Computed values

Formula  Case  Method  Remark  Initial-state Ga 1s binding-energy shift (relative to its element's mean in the defect-free film) [eV]  Initial-state Ga 1s binding-energy shift (relative to the same atom without the defect) [eV]
low-density amorphous structure of InGaZnO$_4$ at 5.24 grams per cubic centimetre  Ga atom (bonded to 4 O; 3.71 Å from the defect) at an O vacancy holding one H (charge +1; as H on metal; the missing O was bonded to 1 In and 2 Zn; nearest metals Zn at 1.8 Å, In at 2.2 Å, Zn at 2.9 Å, Ga at 3.1 Å and Ga at 3.2 Å)  DFT (r2SCAN)  not checked against measurements; a learned potential made the glass; without the cell's charged background, about 0.2 eV higher per unit of positive charge; with the core hole its sign may differ  0.51  0.09